First-principles data

crystal; symmetry; case; method; E_form (mid-gap Fermi level, growth conditions favoring the defect) [eV]
zinc silicate-I; -; point defect Al_Si; the study of a defect (r2SCAN, against HSE06's band edges, with one trapped carrier's self-interaction removed); 1.39
actinium oxychloride; No. 129; point defect H_i; the study of a defect (r2SCAN+rVV10, against HSE06's band edges); 1.18
SrIn2O4; Pnma; Pt on In's site; the study of a defect (r2SCAN, against HSE06's band edges, with one trapped carrier's self-interaction removed); -0.06
geikielite (magnesium metatitanate); No. 148; point defect Bi_Ti; the study of a defect (r2SCAN, against HSE06's band edges); 1.49